{"compound": "RP-phase Ca3Zr2O7", "system": "(001) film at -2% biaxial strain, space group Cmc21, the ideal Ruddlesden-Popper cell's axes a ≤ b", "method": "PBEsol", "remark": "the same calculation in r2SCAN+rVV10 missed its lab check; r2SCAN+rVV10 missed a lab check of how strain shifts anatase's soft mode", "soft-mode frequency ωs in the a direction [cm⁻¹]": 90, "soft-mode wavenumber along b [cm⁻¹]": 90, "soft phonon frequency for polarization along c [cm⁻¹]": 79, "relative weight of the soft mode in the phonon part of the permittivity (E ∥ a)": 0.19, "ratio of the soft-mode dielectric strength to the ionic permittivity along b": 0.19, "relative contribution of the soft mode to the lattice dielectric constant along c": 0.44}
{"compound": "electron-induced loss of a singly charged fluorine cation from gas-phase WF2(OH) leaving neutral WF(OH) and 2 free electrons", "method": "ωB97M-V//ωB97X-D3(BJ)", "remark": "not checked against measurements; a ground state's spin is unsure", "thermodynamic threshold energy at 0 K [eV]": 22.61}